| formula | functional | threshold chemical potential for clearing [eV] | chemical-potential margin to the nearest phase boundary [eV] | segregation energy E_seg [eV] |
|---|---|---|---|---|
| B in +4% strained Si(001) in the presence of Sb (Δμ = −0.45 eV) | r²SCAN | -1.15 | 0.62 | -0.0337 |